Computed values

Calculations on CH2OH* on Si-terminated CoSi2(111) with RPBE//rev-vdW-DF2 (remark: the same calculation in rev-vdW-DF2 missed its lab check) yield a formation energy (against CH4(g), H2O(g) and H2(g)) of 1.72 eV.

Calculations on Au_Ga in monoclinic Ga2O3 (q = +2 defects on Ga(oct) sites at 1E20/cm³, excl. free-carrier scattering, directional avg.) with PBEsol (partly with r²SCAN force constants) + T-matrix and Boltzmann transport (remark: the same calculation in r2SCAN missed its lab check on dopants that give free carriers; the defect's scattering is probably a little low) yield a lattice thermal conductivity at 300 K (free paths limited by boundaries to 20 nm) of 5.14 W/(m K), a lattice thermal conductivity at 300 K (free paths limited by boundaries to 100 nm) of 8.01 W/(m K) and a lattice thermal conductivity at 300 K (free paths limited by boundaries to 1000 nm) of 11.8 W/(m K).

Calculations on Ce-doped polar orthorhombic Hf0.5Zr0.5O2 (Pca2₁) with Ce on 6.25% of cation sites (0 GPa, one Hf15Zr15Ce2O64 quasirandom supercell, spatially uniform +P to −P switching, cross-plane oxygen motion through Pbcm) with r²SCAN+rVV10 (remark: not checked against measurements) yield a switching barrier of 145.6 meV per formula unit, an energy of the reversed state relative to the start, with the dopants left in place of 0.0 meV per formula unit and a spontaneous polarization (half the charge switched along c) of 68.4 μC/cm².

With scalar-relativistic CCSD(T), we obtain for the Si + S system (two neutral atoms in free space) (lowest-energy state found, with respect to the isolated atoms) (remark: not checked against measurements) an interaction energy (0.125 Å apart) of 11289.4 eV, an interaction energy (0.15 Å apart) of 8269.0 eV, an interaction energy (0.2 Å apart) of 4800.5 eV, an interaction energy (0.25 Å apart) of 3016.6 eV, an interaction energy (0.3 Å apart) of 2032.9 eV and an interaction energy (0.4 Å apart) of 1101.3 eV.

Calculations on Ag on N's site in WN in Pm-3m with r2SCAN (remark: not checked against measurements) yield a solution energy (against bulk Ag and N2) of 5.45 eV.

With transition-state theory on r²SCAN+rVV10, we obtain for the reaction MoCl5 → MoCl4* + Cl* at a full inhibitor layer of methanethiol (bound by MeSH → CH3S* + ½ H2; 7.8 per nm²), less one molecule per cell, on bare Mo(110) surface (1.54 nm² supercell, gas pressure 10 Pa) (remark: not checked against measurements; each molecule is taken to wait as the bound ion; from a constrained structure, not a true saddle; the inhibitors move aside, over an unknown barrier; with estimated vibrations) a log10 of the reverse rate constant in s⁻¹ (400 °C) of 11.4.

With r²SCAN + a Boltzmann size-effect model, we obtain for CaPd2P2 (calcium palladium phosphide) in I4/mmm, no. 139 (single-crystalline, (100) top surface, in-plane current with I ⟂ [010], specularity parameter p = 0 at all surfaces) (remark: not checked against measurements; its bulk resistivity comes from a calculation that missed its lab check) a square-wire resistivity at 295 K (5 nm wide) of 25.3 μΩ cm, a square-wire resistivity at 295 K (10 nm wide) of 18.2 μΩ cm and a square-wire resistivity at 295 K (20 nm wide) of 14.7 μΩ cm.

Calculations on polar orthorhombic Hf0.25Zr0.75O2 (S.G. 29, Pca21), 6.25% O site vacancies, uncompensated (stress-free, one SQS (Zr24Hf8O60), homogeneous switching, polar layers become spacers and spacers become polar) with LDA (remark: not checked against measurements; an electronic state is unsure) yield an energy of the reversed state relative to the start, with the dopants left in place of 14.6 meV per formula unit.